DFT results

a Si dangling bond (backed by two Si and one O) near the interface of HfO2/SiO2 on Si(001) (model 2), 0.6 Å into the Si from interface 4, the lower (001) face of Si against SiO2 by HISS (remark: one site in one model; the same calculation in HSE06 failed its lab check) -> transition level above valence band of Si (+1/0) 0.31 eV
Si₄O₅N₂ on (001) silicon, Si dangling bond (backed by three Si, a centre of the Pb family) near the interface, 0.9 Å into the Si from interface 1 by r²SCAN (remark: one site in one model; one charge is only metastable; the same calculation in HSE06 failed its lab check) -> transition level above valence band of Si (0/-1) 0.83 eV